[LDA] polar orthorhombic (Pca21) ZrO2, on a (001) polar-phase template at +3% epitaxial strain, each phase in its own minimum-energy orientation (remark: not checked against measurements): relative energy (polar Pca2_1 film = 0) = -17.7 meV per formula unit